| compound | system | functional | remark | initial-state Ti 2p3/2 chemical shift referenced to Ti bonded to 4 Cl atoms in the free TiCl4 molecule [eV] |
|---|---|---|---|---|
| dimer-reconstructed Si0.5Ge0.5(100) bearing OH on Si and H on Ge in all dimers, in an alternating left-right pattern along the row | Ti atom (in Cl3Ti; bonded to 3 Cl, and to O of the surface) of the adsorbed product of the step O-H* + TiCl4 → O-TiCl3* + HCl, surface concentration Γ = 0.82 nm⁻² | r²SCAN ΔSCF on r²SCAN+rVV10 geometries | not checked against measurements; one random arrangement of the alloy; the product may have lower forms; less sure for a transition metal in a compound | -0.80 |